{"formula": "ZrSe2I2", "case": "phosphorus substituting for selenium (P_Se) (site 1 of 2) in a sheet, 1 out of 12", "xc": "r²SCAN", "ionization potential [eV]": 5.6}
{"formula": "Mg2AgAlSe4", "sg": "I-42m", "case": "(100) slab, d_slab = 5.9 Å", "xc": "PBEsol", "ionization potential [eV]": 5.8}
{"formula": "Sr4O3F2", "sg": "C2/m", "case": "(110) slab, d_slab = 10.2 Å", "xc": "LDA", "ionization potential [eV]": 4.0}
{"formula": "MgNiO3", "sg": "R-3", "case": "(0001) surface, 9.0 Å film", "xc": "TASK", "ionization potential [eV]": 7.7}
{"formula": "Ca3SiO4Br2", "sg": "P-1", "case": "(110) slab, d_slab = 8.8 Å", "xc": "HSE06", "ionization potential [eV]": 6.8}
{"formula": "AcZnAsO", "sg": "P4/nmm", "case": "(100) surface, 8.3 Å film", "xc": "mTASK", "ionization potential [eV]": 3.3}
{"formula": "Ca3HfZr2N6", "sg": "C2/m", "case": "(100) slab, d_slab = 7.0 Å", "xc": "HSE06", "ionization potential [eV]": 3.7}
{"formula": "CoAlCl6", "sg": "C2", "case": "sheet, 3 layers", "xc": "r2SCAN+rVV10", "ionization potential [eV]": 7.5}
{"formula": "KAuCl2", "sg": "C2/m", "case": "(100) slab, d_slab = 8.1 Å", "xc": "HSE06", "ionization potential [eV]": 7.3}
{"formula": "Cs2HgSnTe4", "sg": "I-42m", "case": "(100) slab, d_slab = 9.0 Å", "xc": "LDA", "ionization potential [eV]": 5.3}
{"formula": "NiAs-type MgTe", "sg": "P63/mmc", "case": "(11-20) surface, 6.3 Å film", "xc": "PBEsol", "ionization potential [eV]": 5.4}
{"formula": "Lu2Ge2O7", "sg": "C2/m", "case": "(110) surface, 16.1 Å film", "xc": "r²SCAN", "ionization potential [eV]": 7.1}